Q: What does PET-OMAD-S (machine-learned potential) give for BaYPd2Al4 in Amm2?
A: The lowest optical-branch frequency at the BZ center (negative for an imaginary mode) is 76.50 1/cm.

Task: estimate the SevenNet-l3i5 (machine-learned potential) result for Ta3V2CN4 in P3m1.
Answer: lowest optical-branch frequency at the BZ center (negative for an imaginary mode) 27.11 1/cm

Task: estimate the r²SCAN result for LuMoN3 in Cmcm.
Answer: lowest optical-branch frequency at the BZ center (negative for an imaginary mode) 88.20 1/cm

Task: estimate the r²SCAN result for pyrite-type magnesium dioxide.
Answer: lowest optical-branch frequency at the BZ center (negative for an imaginary mode) 227.3 1/cm, orientationally averaged electronic relative permittivity ε_r,∞ 2.849, long-wavelength index of refraction (isotropic average) 1.688 and optical anisotropy Δn (n_e − n_o) 0.000

Task: estimate the GGA-PBEsol result for TlLiCd3O4 in Cm (using the CsLiCd3O4 cell parameters).
Answer: lowest optical-branch frequency at the BZ center (negative for an imaginary mode) -33.70 1/cm

Task: estimate the GGA-PBEsol result for RbK3Na2P2 in P3m1.
Answer: lowest optical-branch frequency at the BZ center (negative for an imaginary mode) 60.96 1/cm

Task: estimate the MACE-MPA-0 (machine-learned potential) result for ScPd2Zn3 in P4mm.
Answer: lowest optical-branch frequency at the BZ center (negative for an imaginary mode) 76.97 1/cm

Q: What does GGA-PBEsol give for Y2TeS in R-3m?
A: The lowest optical-branch frequency at the BZ center (negative for an imaginary mode) is 125.8 1/cm, the phonon-limited basal-plane resistivity at 300 K is 36.07 uOhm cm, the c-axis resistivity due to electron-phonon scattering at 300 K is 156.4 uOhm cm, the electron-phonon interaction constant lambda is 0.275 and the electronic mean free path ℓ at 300 K is 9.824 nm.